Computed values

Hf3 N6 Ti2 Zr1 in Pm, +1.5% biaxial (001) strain at constant perpendicular cell length / DFT (PBE) / density of states N(E) averaged over approximately E_F ± 0.4 eV 0.384 states/eV per atom / total energy per atom referenced to zero strain 8.662 meV per atom / mean in-plane normal stress in the tension-positive convention 8.224 GPa
C5 Ge2 Si5 in P3m1, P = 2 GPa / r2SCAN+rVV10 / density of states N(E) averaged over approximately E_F ± 0.4 eV 0.197 states/eV per atom
Ba2 Fe1 Nb1 O6 in P4/mmm, P4/mmm chemical order, 67% hetero-pairs / WC / density of states N(E) averaged over approximately E_F ± 0.4 eV 0.201 states/eV per atom / near-E_F spin polarization -49.24 % / max. atomic spin moment m_s 3.497 Bohr magnetons
Mo2 S7 Se1 V2 in Pm, -2% [001] uniaxial strain / DFT-LDA / density of states N(E) averaged over approximately E_F ± 0.4 eV 0.409 states/eV per atom / max. atomic spin moment m_s 0.000 Bohr magnetons / near-E_F spin polarization -15.85 %